When tetragonal Mo2B [I4/mcm] (r2SCAN structure) is calculated with r2SCAN + SOC + Boltzmann transport with a constant mean free path (remark: not checked against measurements; the lattice has imaginary phonons at 295 K in one or more functionals), the three-axis average of the transverse orbital MR at a field-mean free path product of 100 T nm is 1.6 %, the three-axis average of the transverse orbital MR at a field-mean free path product of 1000 T nm is 43 %, the relative resistivity change from orbital motion in a longitudinal magnetic field, averaged over three axes at Bℓ = 100 T nm is 0.67 % and the relative resistivity change from orbital motion in a longitudinal magnetic field, averaged over three axes at Bℓ = 1000 T nm is 14 %. We ran r2SCAN on an O atom (bonded to 1 Ga and 2 Zn; 2.82 Å from the defect) at an O vacancy (charge +2; the missing O was bonded to 2 Ga and 1 Zn; nearest metals Zn at 1.9 Å, Ga at 2.2 Å, Zn at 2.5 Å, Zn at 2.6 Å and Ga at 2.9 Å) in a-InGaZnO (In:Ga:Zn = 1:1:2) (remark: not checked against measurements; a learned potential made the glass; includes a lasting rearrangement of the glass; without the cell's charged background, about 0.2 eV higher per unit of positive charge; with the core hole its sign may differ) and found that its initial-state contribution to the O 1s binding energy shift from the average over O atoms in the defect-free film is 0.03 eV and its O 1s binding energy shift in the initial-state approximation, relative to the same atom without the defect is 0.11 eV. When self-trapped holes (a peroxide at charge +2) in amorphous In-Ga oxide (In:Ga = 1:5) (on atoms within a few Å of an O site at the top of the valence band, originally bonded to Ga at 1.77 Å, Ga at 1.81 Å) is calculated with HSE06 (remark: a learned potential made the glass; not checked against measurements, and a related check on crystals missed; a single hole may be bound too weakly; one site in one model), the effective correlation energy U_eff is -0.43 eV. We ran HISS on interstitial Mo in monoclinic HfO2 [P21/c] (net spin 1 μB at charge -3 and 0 μB at charge -4) (remark: one charge is never the lowest (negative U)) and found that its configuration coordinate displacement ΔQ for the -3/-4 transition is 6.11 amu^½ Å and its largest shift in atomic position between the relaxed -3 and -4 charge states is 0.39 Å. When an O atom (bonded to 1 Ga and 3 Zn; 3.43 Å from the defect) at interstitial H (charge -1; as H on metal; nearest metals Zn at 1.8 Å, In at 1.8 Å, In at 2.6 Å, In at 3.2 Å and Ga at 3.3 Å) in amorphous InGaZnO4 is calculated with r2SCAN (remark: such values missed their lab check; a learned potential made the glass; usually not the lowest form at this charge; includes a lasting rearrangement of the glass), the ¹⁷O QCC (C_Q) is -3.32 MHz and the asymmetry η$_{Q}$ of the quadrupole coupling tensor is 0.32. When decomposition of surface-bound CH$_{3}$CH$_{2}$CH$_{2}$CH$_{3}$ to CH$_{3}$CH$_{2}$CH$_{2}$CH$_{2}$* and H* on Ru/Si-terminated CsCl-type RuSi (110) is calculated with harmonic transition-state theory on RPBE//rev-vdW-DF2, the log10 of the reverse rate constant in s⁻¹ at 300 °C, per site at unit coverages is 8.5 and the log₁₀ of the surface reaction probability per collision from the gas phase at 300 °C is -17.3. We ran harmonic transition-state theory on optB88-vdW//rev-vdW-DF2 on the reaction TaF$_{5}$* + AlH$_{2}$* → TaF$_{4}$* + AlH$_{2}$F* on the Al-terminated Al$_{3}$Ta(110) surface (remark: the same calculation in rev-vdW-DF2 missed its lab check on barriers) and found that its log10 of the forward rate constant in s⁻¹ at 200 °C, per site at unit coverages is 12.1, its log10 of the forward rate constant in s⁻¹ at 300 °C, per site at unit coverages is 12.3, its log10 of the forward rate constant in s⁻¹ at 400 °C, per site at unit coverages is 12.3 and its log10 of the reverse rate constant in s⁻¹ at 300 °C, per site at unit coverages is 5.1. When CH$_{3}$CCHCCH$_{2}$* on Si-terminated PtSi(011) (setting with b < a < c) is calculated with RPBE//rev-vdW-DF2 (remark: the same calculation in rev-vdW-DF2 missed its lab check), the formation energy ΔE$_{f}$ with respect to gaseous CH$_{4}$ and H$_{2}$ is 5.47 eV.